r2SCAN meta-GGA predicts that CuNa2As (space group Cmcm) has an electronic permittivity by r2SCAN of 9.31.

r²SCAN+rVV10 gives silver selenide (Ag2Se) (space group Cmcm) a density of 8.02 g/cm³ and a cohesive energy of 3.11 eV/atom. In the lab, Ag2Se (P212121) shows a cohesive energy of 2.91 eV per atom (heats of formation). In the lab, Ag2Se (orthorhombic, P212121) shows a density of 8.2 g/cm³.

r2SCAN meta-GGA predicts that InIr2Lu (space group Fm-3m) has an energy of formation of -0.7 eV/atom.

r2SCAN meta-GGA predicts that Eu2LiSbO6 (space group R3) has a density of 7.03 g/cm³, an energy above competing phases of 89 meV/atom and a cohesive energy of 5.03 eV/atom.

r2SCAN meta-GGA gives Hf9Re5 (space group P63/mmc) a volume of 19 Å³/atom.

r²SCAN+rVV10 gives manganese tungstate (MnWO4) (space group C2/m) a density of 8.01 g/cm³, a cohesive energy of 6.10 eV/atom and a states at Fermi level of 0.20 per eV per atom. As measured, MnWO4 (P2/c) has a density of 7.2 g/cm³.

r²SCAN+rVV10 gives IrAlS3 (space group R3c) a density of 6.29 g/cm³, an energy above competing phases of 35 meV/atom and a cohesive energy of 4.97 eV/atom.

r2SCAN meta-GGA gives rubidium uranate (Rb2UO4) (space group I4/mmm) a net moment of 0.0 μB/atom.

HSE06 hybrid DFT predicts that PdKS2 (space group C2/m) has a calculated least direct gap of 2.48 eV.

r2SCAN meta-GGA predicts that CsMnHP3O10 (space group C2) has a largest atomic moment of 3.30 μB, a magnetisation of 0.00 T and a lead of parallel spins over the best other order of -1 meV per magnetic atom.

r²SCAN+rVV10 gives Sr2MgO2Br2 (space group I4/mmm) a net moment of 0.0 μB/atom.

rev-vdW-DF2 predicts that Lu2CI2 (space group R-3m) has a net moment of 0.0 μB/atom.